DFT results

r²SCAN gives ordered K1.5Na0.5PO3F (P-3m1) a formation enthalpy of -2.61 eV per atom. HSE predicts that ZnIn2SnO6 (R3) has a calculated smallest valence-to-conduction band separation at the same k-point of 3.02 eV. r2SCANh gives the Zr-Pd-Sn compound ZrPdSn (P63/mmc) a calculated electronic band gap of 0.00 eV. HSE predicts that potassium sodium yttrium iodide (KNa2YI6) (R3) has a calculated electronic band gap of 4.48 eV.